Computed values

| crystal | case | functional | remark | effective correlation energy U (negative for negative-U behavior), charge state +1 [eV] |
|---|---|---|---|---|
| interstitial C close to the interfaces between SiO₂ and both polar basal faces of 4H-SiC (model 3) | SiO₂/4H-SiC(0001) Si-face interface 1, 4.9 Å into the amorphous SiO₂, neighbours 1 O, 1 Si at q = +2 and 1 O, 2 Si at q = -1 | HISS | one site in one model; includes a wider rearrangement of the stack; the defect moves or rebonds away from this site; not converged with the cell's size; its depth differs with its charge; the same calculation in HSE06 missed its lab check | -0.03 |